[r²SCAN+rVV10] wurtzite ZnS containing 25 at.% calcium relative to total cations, zero stress, one Zn₃₆Ca₁₂S₄₈ special quasirandom structure (SQS): mean Born effective charge of Zn, ⊥ c = 1.96 e, mean Born dynamical charge of Zn along [0001] or [001] (c axis) = 2.00 e, mean Born effective charge of Ca, ⊥ c = 2.19 e, mean Born dynamical charge of Ca along [0001] or [001] (c axis) = 2.41 e, mean Born effective charge of S, ⊥ c = -2.01 e, mean Born dynamical charge of S along [0001] or [001] (c axis) = -2.10 e